Computed values

Task: estimate the HISS + one-dimensional multiphonon theory with HSE06 coupling result for the Al-vacancy pair (Al_Hf–V_O) in monoclinic HfO2 (space group #14) (4-coordinate O site, mean O–Hf bond length 2.20 Å, spin-only moments 0 μB (charge -1) and 1 μB (charge -2)) (remark: the pair isn't bound at some charges; such values missed their lab check badly, and real capture can be far faster).
Answer: direct NMP electron capture cross section, 300 K, charge state -1 1.7e-18 cm²